First-principles data

| compound | space group | system | method | remark | result |
|---|---|---|---|---|---|
| Ir(111) surface with a (2×2) overlayer of O in fcc hollows at 0.25 ML coverage | - | band of the C-H stretch of CH bonded to two C and Ru (the lower in wavenumber of 2 such; one mode per cell) at the reacting site after the step Ru(EtCp)2 → C14H17Ru* + H* (Ru(EtCp)2 dissociates at a C-H bond of an ethyl's CH3), in-plane cell area of 1.0 nm² | r2SCAN+rVV10 | not checked against measurements; the product may have lower forms | out-of-plane IR intensity per cell 1.8 km/mol |
| hydroxylated w-ZnO(0001) with a bridging OH coverage of 5.6 nm⁻² | - | Cl atom (bonded to Si; accepting an H bond from O) of intact adsorbed SiH2Cl2, adsorbed at a surface density of 0.92 × 10¹⁴ per cm² | HSE06 ΔSCF on r2SCAN+rVV10 geometries | not checked against measurements; the slab has an unscreened polarization field; at best metastable, as a reacted form is lower; a bond of the surface opens | Cl 2p3/2 binding energy shift relative to Cl bonded to Si in gas-phase SiH₂Cl₂ -4.97 eV |
| pre-abstraction complex for CoH(PF₃)₄ + CH₃ → Co(PF₃)₄ + CH₄ (gas phase) | - | multiplicity: doublet | ωB97M-V//ωB97X-D3(BJ) | not checked against measurements | relative enthalpy at 298 K (vs. separated reactants) -6.7 kJ mol⁻¹ |
| dysprosium(III) oxide | Ia3̄ | Pt dopant on a Dy site, Wyckoff position 24d, coordinated by 6 O at an average distance of 2.28 Å | DD-RSH-CAM | spin-orbit coupling matters here, and is left out; less sure for a partly filled d or f shell; the host's gap may be too wide | E(+/2+) - E_VBM 1.68 eV; E_CBM - E(+/2+) 5.04 eV; E(3-/-) - E_VBM 4.89 eV; E_CBM - E(3-/-) 1.84 eV |
| amorphous InGaZn₄O₇ capped with amorphous HfO₂ | - | O atom (bonded to 1 Zn at 1.99 Å and 3 In at 2.13 to 2.40 Å; 4.7 Å from the defect's centre; 4.4 Å into the amorphous InGaZn4O7 from the interface) at an O vacancy with added NH (charge 0; 1.2 Å into the amorphous InGaZn4O7 from the interface) in a stack | PBEsol ΔSCF on HSE06 geometries | atoms' shifts narrowly missed their lab check; one small model of the interface | O 1s CLS vs. the same atom with the defect absent 0.06 eV; initial-state O 1s binding energy shift relative to the same atom in the defect-free structure 0.04 eV; final-state component of the O 1s CLS vs. the same atom in the defect-free cell 0.02 eV |
| hydrogen interstitial defect in amorphous In-Sn-Zn oxide of metal composition In:Sn:Zn = 3:1:2 | - | structure 2, 145 atoms per cell | HSE06 (relaxed in HSE06) + transition-state theory with r2SCAN prefactors | a learned potential made the glass; the activation energy is too high, to judge by measurements on In-Ga-Zn oxides | activation energy for defect diffusion (charge +1, 100–400 °C) 0.96 eV; log D0 (base 10, D0 in cm²/s) from the Arrhenius relation D = D0 exp(-Ea/kT), q = +1, 100 to 400 °C -2.2 |
| polar orthorhombic ZrO₂ (space group Pca2₁) | - | (101)-oriented film under 0% epitaxial (biaxial) strain, coherent switching in which polar and spacer layers interchange | r2SCAN+rVV10 | - | mean distance moved by the anions relative to the cations 0.577 Å; path-averaged effective charge of an anion -1.97 e |
| atomic phosphorus incorporated interstitially just below the (100)-oriented Pd surface | - | P coverage of 1.6 atoms/nm², most favorable site at most 2.15 Å beneath the surface | BEEF-vdW on rescaled rev-vdW-DF2 geometries | the same calculation in rev-vdW-DF2 missed its lab check on pure metals; a host atom moved far off its site; metastable, as a structure with a displaced host atom lies lower | P absorption energy E_abs referenced to gas-phase PH₃ − 3/2 H₂ (negative values are exothermic) -1.88 eV; ΔE vs. P(ads) 0.70 eV |
| SiH₂I₂ adsorption complex on clean Pt(111) | - | coverage 0.94 per nm², reacted: split into SiH (on Pt), H (on Pt) and 2 × I (on Pt), 1 Si-H and 2 I-Si bonds opened | r2SCAN+rVV10 in VASP | this method missed its lab check | reactive adsorption energy E_ads vs. gas-phase adsorbate (more negative = stronger binding) -4.96 eV |
| β-trisilicon tetranitride | - | Tc dopant on a Si site, charge -2, spin 1/2, about C1 symmetry, nucleus: Si with 4 N at 1.65 to 1.78 Å, 2.6 Å from the atom with the most spin | r2SCAN on HSE06 geometries | - | net spin within the atom's Voronoi cell -0.009 electrons |
| interstitial hydrogen in amorphous InGaZnO₄ | - | mean across sites | HISS + transition-state theory with r2SCAN prefactors | a learned potential made the glass; not checked against measurements; leaves out hops that are too fast for the theory, which lowers the mean | log10(k/s⁻¹) for the lowest-barrier proton transfer between O atoms at 400 °C, q = +1 7.9 |
| wurtzite-phase Al₀.₇₅Sc₀.₂₅N in which arsenic occupies 4.17% of the anion positions | - | zero pressure, single Al₃₆Sc₁₂N₄₆As₂ SQS realization, uniform (no nucleation or domain walls) switching through the layered hexagonal structure | DFT-r2SCAN | the same calculation in r2SCAN+rVV10 missed its lab check; real films switch at far lower fields | intrinsic coercive field for forward switching, from the steepest slope of the energy path 24.3 MV/cm; intrinsic coercive field for backward switching, from the steepest slope of the energy path 21.8 MV/cm |
| dissociation of adsorbed CCHCHC into adsorbed CHCHC and adsorbed carbon on the Si-terminated hexagonal MoSi₂(101̄1) surface | - | - | RPBE//rev-vdW-DF2 | - | activation energy (Ea) relative to the adsorbed reactant state 1.29 eV |
| vanadium disilicide | P6₂22 | oxygen atoms inserted at random interstitial positions, 3.2 for every 100 sites of the host lattice, starting from ferromagnetic order | DFT-PBEsol | the interstitials may not be on their most stable site | typical nearest-neighbor distance d(O–O) 4.95 Å; typical nearest-neighbor distance from O to V 1.95 Å; typical nearest-neighbor distance from O to Si 1.78 Å; typical nearest-neighbor distance d(V–V) 3.07 Å; typical nearest-neighbor distance from V to Si 2.48 Å; typical nearest-neighbor distance d(Si–Si) 2.47 Å |
| alpha-quartz SiO2 | P3221 | C on O's site next to a vacancy of O, net spin 1 μB at charge -1 and 0 μB at charge -2 | HSE06 + one-dimensional multiphonon theory | the repulsion is overstated; such values missed their lab check badly, and real capture can be far faster | electron capture cross section by direct multiphonon emission at 300 K for the defect in charge state -1 2.3e-18 cm²; electron capture cross section by direct multiphonon emission at 150 K for the defect in charge state -1 1.1e-19 cm²; electron capture cross section by direct multiphonon emission at 450 K for the defect in charge state -1 8.9e-18 cm²; electron capture coefficient Cn at 300 K by direct multiphonon capture, initial charge state -1 3.9e-11 cm³/s; Ea of the electron capture cross section around 300 K, defect initially in charge state -1 0.09 eV |
| Σ19 (32-50)[0001] symmetric tilt grain boundary in hcp Zr | - | - | LAK + Landauer transport | the same calculation in r2SCAN missed its lab check; a lower structure may exist; may depend on the cell's size; the boundary changed form in its last relaxation | area-specific resistance 2.75 fΩ m²; mean electron reflectance 56.6 %; ballistic Landauer conductance per unit area 0.2061 ×10¹⁵ S/m² |
| product complex of the gas-phase silylation Ru(Me-amd)2(CO)2 + SiH2Cl2 → Ru(Me-amd)(SiHCl2)(CO)2 + HMe-amd | - | singlet; HMe-amd: N,N'-dimethylacetamidine, Me-amd: N,N'-dimethylacetamidinate | ωB97M-V//ωB97X-D3(BJ) | not checked against measurements | relative enthalpy at 298 K (vs. separated reactants) -144.1 kJ mol⁻¹ |
| Sc in place of one W atom 1.5 Å below the W(100) surface | - | - | rev-vdW-DF2 | - | perpendicular height of scandium measured from the outermost atoms of the clean surface -1.30 Å; displacement Δr of Sc from its nominal lattice site 0.18 Å; distance from the scandium atom to its nearest tungsten neighbor 2.77 Å; Bader charge of the scandium atom 1.24 e; Δr_max (host atoms) 0.52 Å |
| wurtzite AlN | P63mc | Ge on Al's site next to Hf on Al's site, charge -1, spin 1/2, about Cs symmetry, nucleus: Hf with 4 N at 2.00 to 2.23 Å and 1 Ge at 2.59 Å, part of the defect and with the most spin | PBEsol on HSE06 geometries | hardly checked against measurements for such a metal; the orbital term is left out, and may be large; the isotropic part lacks core polarization | isotropic hyperfine coupling constant of ¹⁷⁷Hf -10.7 MHz; dipolar ¹⁷⁷Hf hyperfine coupling constant T (A∥ = a_iso + 2T) -8.48 MHz |
| bare GaAs(110) | - | surface Ga atom (bonded to 3 As, and to N of the adsorbate; 0.2 Å below the adsorbate-free surface's top heavy atom) beside intact adsorbed Ta(NMe2)5, coverage 0.74 per nm² | PBEsol ΔSCF on r2SCAN+rVV10 geometries | its lab check passed, but had no case like this; its calibration, in a metal, may not carry over | Ga 2p3/2 BE (vs. E_vac of the adsorbate-free surface, one-point calibration to experiment) 1121.47 eV |
| interstitial O in amorphous Ga-Zn oxide (Ga:Zn = 1:2) | - | mean over sites | DFT-HSE06 | a learned potential made the glass; not checked against measurements; it may sooner change its charge at most sites; a lower hop is often missed | lowest single-hop barrier (charge 0, the O-O bond passes to another pair of O) 1.51 eV |
| hydroxylated α-Al2O3(0001), with 15.3 bridging OH per nm² | - | band of the O-H stretch of hydrogen-bonded OH bonded to two Al (2 modes per cell) at the reacting site before the step O-H* + (O)2MoF4* → (O)3MoF3* + HF (earlier: MoF6 binds at O-H and loses F as HF, then the grafted group loses F as HF to another O-H), 1.4 nm² cell | r2SCAN+rVV10 | such values missed their lab check in r2SCAN+rVV10 | lowest harmonic normal-mode frequency within the band 3646 1/cm; position of the band's highest-lying mode in the harmonic approximation 3661 1/cm; harmonic wavenumber ν̃ probed by a surface-normal electric field 3661 1/cm; harmonic wavenumber ν̃ probed by an in-plane electric field 3652 1/cm |
| the reactant complex of the gas-phase protolysis Rh(Me-amd)(CO)2 + HBr → RhBr(CO)2 + HMe-amd | - | singlet; HMe-amd: N,N'-dimethylacetamidine, Me-amd: N,N'-dimethylacetamidinate | ωB97X-D3(BJ) | - | hydrogen–nitrogen distance for the bond that the reaction forms 2.86 Å; Mayer bond order (MBO) of the H–N bond created during the reaction 0.00 |
| NbAl3 | I4/mmm | D022 structure, in tension along [001], other stresses relaxed | DFT-PBEsol | not checked against measurements; in r2SCAN an instability sets in before the peak | critical engineering strain εc at peak tensile stress 25 % |
| monoclinic HfO2 | P21/c | P on O's site, threefold O site, charge +1, P relaxed off the site, like an interstitial beside a vacancy | PBEsol (partly with r2SCAN force constants) + T-matrix | not checked against measurements; the defect's scattering is probably a little low; a charged defect's resonance can depend on the cell's size; the host's anharmonic force constants fit less well than usual | lowest resonance frequency in phonon scattering from the phase shifts, including broad resonances 5.2 THz |
| hydrogen atom on rhodium (211) at a MeCp precoverage of 2.2 per nm² | - | in-plane cell area 1.78 nm² | RPBE//rev-vdW-DF2 | the same calculation in rev-vdW-DF2 missed its lab check on clean surfaces; the clean surface's cell may differ in width | ΔE_ads relative to the clean surface (positive = weaker adsorption) 0.11 eV |
| rutile TiO₂ codoped with 1 Zn_Ti and 2 F_O per 16 f.u. | - | lowest-energy config. found, stress = 0, SG C2/m, ideal rutile axes a ≤ b | DFT (LDA) | the same calculation in r2SCAN+rVV10 missed its lab check; functionals disagree on whether it's polar; undoped rutile TiO2 comes out much too soft | soft-mode frequency along the a axis 66 1/cm; soft-mode frequency (E ∥ b) 66 1/cm; c-axis soft-mode frequency 57 1/cm; ratio of the soft-mode dielectric strength to the ionic permittivity along a 0.27; relative contribution of the soft mode to the lattice dielectric constant along b 0.27; Δε_soft/ε_ion along c 0.54 |
| gallium(III) antimonide | F4̄3m | substitutional C on the Sb site at the Ga-core 30° Shockley partial, Burgers vector 1/6⟨112⟩, line along ⟨110⟩, glide plane (111), core structure: glide set, with its core atoms paired along the line, one defect per 17.3 Å of line | HSE06 on r2SCAN geometries | not checked against measurements; an electronic state is unsure | equilibrium charge state q at the dislocation core for EF = E_VBM + Eg/2 -1 e; stable q (bulk site, EF − EV = Eg/2) -1 e |
| Ge(111):H (1 H per top Ge) | - | etch step (*Ge)GeHF2 + HF(g) + H2O(g) → *GeH + GeHF3(g) + H2O(g) (HF breaking the last Ge-Ge back bond, with H2O as the proton's relay), simulation cell of 1.25 nm² | r2SCAN+rVV10 | not checked against measurements | co-adsorption energy of the two reactant molecules (negative if bound) -1.03 eV; reaction energy from separated reactants to separated products 0.08 eV; ΔE_rxn from isolated reactants to adsorbed products (before desorption) -0.36 eV; total desorption energy of the two gaseous products 0.44 eV |
| gaseous CoCl2(AsH3) | - | name: (arsine)dichlorocobalt | ωB97M-V//ωB97X-D3(BJ) | not checked against measurements | EA (adiabatic, anion made up of loosely associated fragments) 2.18 eV |
| second transition state in the aqueous oxidation of the Si-P bond of SiH2(OH)-PH2 (a cluster model of phosphorus-doped silicon) by peracetic acid with HF | - | 3 further explicit waters, etchant at 1 mol/L, its parts already together, multistep oxidation; at this point: P-O forms, Si-P breaks, O-O breaks and 2 H transfers | ωB97M-V/SMD//B3LYP-D4 | - | Si-P Wiberg bond order (bond to the leaving group) 0.77; intrinsic atomic orbital partial charge on the central silicon atom 1.06 e; q_IAO(leaving P) -0.21 e |
| wurtzite gallium(III) nitride | - | Li dopant on a Ga site paired with a Mg dopant on a Ga site, charge -1, spin 1, about Cs symmetry, nucleus: Ga with 4 N at 1.90 to 1.96 Å, 3.93 Å from the atom with the most spin, mean of 2 alike | DFT-HSE06 | the isotropic part lacks core polarization | ⁶⁹Ga principal hyperfine coupling constant (smallest in magnitude) -47.3 MHz; intermediate-magnitude principal value of the ⁶⁹Ga hyperfine tensor -49.0 MHz; largest-magnitude principal value of the ⁶⁹Ga hyperfine tensor -49.6 MHz |